Simulation summary

* V₂BiYO₈ (I-4m2, no. 119), (100) facet, 10.8 Å thick film: HSE06 electron affinity χ 3.94 eV
* Co₂Mo (Cmcm, no. 63): HSE06 average DOS within approximately ±0.2 eV of the Fermi level 0.592 states/eV per atom
* ScPoBr (Pmmn, no. 59), neutral polonium-on-scandium antisite defect (PoSc), 24-site supercell: revPBE0 (remark: doubtful) net spin magnetisation per cell 1 Bohr magnetons
* MoWS₂Te₂, arsenic substituting for sulfur (AsS) (next to 1 Mo and 2 W) in a sheet, substituted fraction x = 1/12: r2SCAN cell length a 3.383 Å, unit-cell edge length b 5.859 Å, distance between the outermost atomic planes 3.479 Å, average of the 3 shortest interatomic distances from the doping site 2.537 Å, areal strain based on area per atom 0.957 %
* RuNb₃, slab model of the (010) surface, film thickness ~9 Å, {110}-oriented with respect to the parent cubic axes, Ta in place of the outermost Nb: LDA calculated E_g 0.00 eV
* ZnTi₆As₂ (P-62m, no. 189): PBEsol (remark: without LO-TO splitting) top zone-centre optical mode 331 cm⁻¹
* CuPd (R-3m, no. 166), (11-20) facet, 9.4 Å thick film: r2SCAN avg. NN distance r_NN 2.561 Å, height difference between the highest and lowest nuclei in the film 8.101 Å, shortest nearest-neighbor distance 2.492 Å
* Fe₃Ge (Fm-3m, no. 225), beryllium substituting for iron (BeFe) (next to 4 Fe and 4 Ge), substituted fraction x = 1/24: r2SCAN cell length a 5.748 Å, average of the 8 shortest interatomic distances from the doping site 2.494 Å, change in cell volume per atom -0.206 %
* Zn₂Mg₃Sr₄ (C2/m, no. 12), (110) facet, 17.0 Å thick film: PBEsol electron work function 2.67 eV
* Zn₃Mg₄O₇ (R3, no. 146), neutral vacancy on the zinc sublattice (VZn), 28-site supercell: r2SCAN average outward relaxation of the first-neighbor shell around the defect 0.134 Å, largest host-atom relaxation distance 0.183 Å
* VWS₃Te (P3m1, no. 156), phosphorus substituting for sulfur (P_S) (site 5 of 6), substituted fraction x = 1/18: rVV10 average DOS within approximately ±0.4 eV of the Fermi level 0.355 states/eV per atom, spin polarisation in the vicinity of the Fermi level -13.85 %, net spin magnetisation per cell 2.483 Bohr magnetons, maximum spin magnetic moment on a single atom 0.701 Bohr magnetons
* V₂Zr₄C₃N₃ (P3m1, no. 156), neutral vacancy on the nitrogen sublattice (v_N) (next to 6 V), 36-atom supercell, elemental reference states: PBEsol energy of formation 0.96 eV
* ScSeS (P-1, no. 2): r2SCAN-L (remark: doubtful) hole effective mass m_h* harmonically averaged over directions 0.423 m0
* CuMgP (P6₃mc, no. 186): sX-LDA calculated E_g 0.56 eV
* SrHOBr (C2/m), (010) surface, 8.5 Å film: HISS valence band maximum below the vacuum level 7.43 eV
* α-ThCl₄, (001) facet, 12.8 Å thick film: r2SCAN+SOC electron affinity χ 4.60 eV
* MnV₂Ti (Immm, no. 71), (100) facet, 4.4 Å thick film: PBEsol (remark: doubtful) avg. NN distance r_NN 2.443 Å, height difference between the highest and lowest nuclei in the film 2.904 Å, shortest nearest-neighbor distance 2.383 Å
* WRaF₆ (R-3m, no. 166), (11-20) facet, 3.8 Å thick film: N12 average DOS within approximately ±0.2 eV of the Fermi level 1.995 states/eV per atom
* Mg2ZnWO6 (R3), Ca substituting for Mg (site 2 of 2), 1 in 8: PBEsol calculated largest gap near E_F 2.971 eV, calculated HOMO-LUMO energy gap ΔE_HL 2.971 eV
* AuAg (Imma), (001) surface, 16.2 Å film: MS-B86bl average DOS within approximately ±0.2 eV of the Fermi level 0.290 states/eV per atom
* CaSrSi₄ (I-4m2, no. 119): MACE-MPA-0 (machine-learned potential) mean atomic volume 21.6 A^3/atom
* Al₃Hf (Fmmm, no. 69): LAK R(589 nm) 50.22 %, refractive index n (λ = 589 nm) 4.676, refractive index n (λ = 193 nm) 1.137, 193 nm extinction coefficient 2.678
* MgLa2Zn (Fm-3m), (110) surface, 5.4 Å film: PBEsol γ_surf 0.89 J m-2
* WSiC₂ (R3m, no. 160), (11-20) facet, 9.3 Å thick film: PBEsol electron work function 4.72 eV
* GaInAl₄P₄As₂ (Cm, no. 8): LAK (remark: doubtful: it includes the strain energy of another functional's geometry) E_form -0.62 eV/atom
* FeCo4Sb4 (I4/m): PBEsol mean atomic volume 16.7 A^3/atom
* Ag₅ScY₄ (P4/mmm, no. 123), (110) facet, 9.9 Å thick film: HSE03 (remark: doubtful: it includes the strain energy of another functional's geometry) γ_surf 1.06 J m-2
* In₂Au₈Ge (Immm, no. 71), (001) facet, 17.7 Å thick film: PBEsol electron work function 4.65 eV
* HgRb₂GeSe₄ (I-4, no. 82), (100) facet, 11.6 Å thick film: mBEEF valence band maximum below the vacuum level 5.65 eV
* CuNb₂CS₂ (P3m1, no. 156), neutral interstitial sulfur (Sᵢ), 24-site supercell: r2SCAN+SOC average DOS within approximately ±0.4 eV of the Fermi level 0.245 states/eV per atom
* Tl₃Rb₆As₂P (C2, no. 5): MACE-MPA-0+D3(BJ) (machine-learned potential) highest phonon frequency at q = 0 for the cell used in the calculation 209.9 cm⁻¹, mixing energy relative to Rb₂TlAs and Rb₂TlP in the Amm2 structure 1.197 meV per atom
* Rh₂W (Fmmm, no. 69): HISS+SOC calculated E_g 0.00 eV